Simulation summary

Task: estimate the r2SCAN result for an ordered alloy with Sb substituting for 1 of 8 N atoms in AlN [No. 186] (wurtzite, charge-neutral Al$_{8}$N$_{7}$Sb supercell, space group P3m1) (remark: good to about 1 Å³).
Answer: solute-induced change in volume ΔV per atom of antimony, referenced to the pure matrix 27.0 Å3